{"compound": "a-InGaZnO₄ model prepared by cooling at 270 K/ps", "system": "O atom (bonded to 2 In and 1 Ga; 3.80 Å from the defect) at an O vacancy (charge 0; the missing O was bonded to 2 In and 1 Ga; nearest metals Ga at 1.7 Å, In at 2.0 Å, In at 2.5 Å, Zn at 2.9 Å and In at 3.0 Å)", "method": "HSE06 on r2SCAN geometries", "remark": "such values missed their lab check; a learned potential made the glass", "¹⁷O NMR quadrupolar coupling parameter C_Q [MHz]": 3.23}